r2SCAN meta-GGA gives the 36 Zn atoms in amorphous Ga-Zn oxide (Ga:Zn = 1:1) (defect-free, quenched sample 8) (remark: not checked against measurements; a learned potential made the glass) a std dev of initial-state ΔBE(Zn 1s) over atomic sites of 0.28 eV, an initial-state min(EB) − ⟨EB⟩ for Zn 1s of -0.85 eV and a highest initial-state Zn 1s binding energy minus the mean for the same atoms of 0.45 eV.
r2SCAN meta-GGA gives the 18 Zn atoms in amorphous mixed oxide of indium, gallium and zinc in the atomic proportions 1:2:1 (quenched sample no. 7, free of defects) (remark: not checked against measurements; a learned potential made the glass) a std dev of initial-state ΔBE(Zn 1s) over atomic sites of 0.27 eV, an initial-state min(EB) − ⟨EB⟩ for Zn 1s of -0.72 eV and a highest initial-state Zn 1s binding energy minus the mean for the same atoms of 0.40 eV.